Simulation summary

Crystal & Space group & Functional & Mean Fe spin moment together with the spin it induces in its surroundings [μ_B] \\
\hline
SrFeTeO6 & C2 & r2SCAN+U & 4 \\